Computed values

KAgAl2Br8 in No. 147 / r2SCAN+rVV10 / energy offset between the first and second valence bands: 0.00 eV
LaCu6Au6 in No. 71 / r²SCAN / reflectivity for light of wavelength 450 nm: 51 % / reflectivity for light of wavelength 550 nm: 58 % / reflectivity for light of wavelength 633 nm: 67 % / reflectivity for light of wavelength 650 nm: 68 %
Si64F in No. 215 / r²SCAN / volume per atom: 19.9 Å³/atom
RhPtGe2 in Pmn21 / r²SCAN / ħω_p (intraband, unscreened): 3.83 eV / lowest of the three principal unscreened plasma energies: 2.72 eV / lowest volume plasmon energy E_p: 19.30 eV / percentage of solar radiation absorbed by an opaque slab: 50 % / visible transmittance T_vis at a film thickness of 10 nm: 20 % / spectral extent of optical hyperbolicity: 0.13 eV
HfTi3In2C2 in P3m1 / r²SCAN / computed band gap: 0.00 eV
Gd3ONTe2 in Pnma / r²SCAN / electric field gradient V_zz at O: -0.57 ×10²¹ V/m² / EFG asymmetry parameter η at the O site: 0.74 / abs(C_Q) for O: 0.356 MHz / highest nuclear quadrupole resonance frequency of oxygen: 0.098 MHz / electric field gradient V_zz at N: -1.45 ×10²¹ V/m² / EFG asymmetry parameter η at the N site: 0.20
Mn2Pt9Cu in P4/mmm / r²SCAN / C11: 310 GPa / C12: 194 GPa / C13: 192 GPa / C33: 312 GPa / C44: 110 GPa / C66: 107 GPa
Cs3AgCd2F9 in No. 164 / r²SCAN / 5p-projected electron count per Cs site in the occupied bands: 6.0 / occupied Cs 5p band center relative to the Fermi level: -6.25 eV / 4d-projected electron count per Ag site in the occupied bands: 9.4 / occupied Ag 4d band center relative to the Fermi level: -2.65 eV / 4d-projected electron count per Cd site in the occupied bands: 9.9 / occupied Cd 4d band center relative to the Fermi level: -6.50 eV
Ta3Rh5 in No. 65 / r²SCAN / volume-specific absorption cross-section σ_abs/V of a small sphere in H₂O (400–700 nm): 8.9 μm²/μm³ / volume-specific absorption cross-section σ_abs/V of a small sphere in H₂O (700–1350 nm): 4.0 μm²/μm³
Fe4RhPd in No. 216 / r²SCAN / bulk modulus B_0: 187 GPa
Nb5Pt3 in No. 65 / r²SCAN / real dielectric function ε_1(633 nm): -5.5 / absorptive part ε_2 of the complex permittivity for 633 nm light: 27
LaRhPdGa2 in I-4m2 / r²SCAN / average Bader volume per La atom: 22.0 Å^3 / average Bader volume per Rh atom: 20.6 Å^3 / average Bader volume per Pd atom: 20.0 Å^3 / average Bader volume per Ga atom: 16.5 Å^3